crystal; case; theory; remark; W 4f7/2 BE (vs. E_F, one-point calibration to experiment) [eV]; ΔBE(W 4f7/2) vs. the substrate peak [eV]
W(110) with half a monolayer of O adsorbed at three-fold hollows in a (2×1) pattern; "surface W atom (bonded to O and 10 W, and to O of the adsorbate; 1.1 Å below the adsorbate-free surface's top heavy atom; one of 4 alike) beside reacted RuO4 (split into O2Ru (on W) and 2 × O (on W)), surface coverage 0.88 nm⁻²"; RPBE ΔSCF on r2SCAN+rVV10 geometries; "its lab check passed, but had no case like this; other products may be lower"; 31.73; 0.34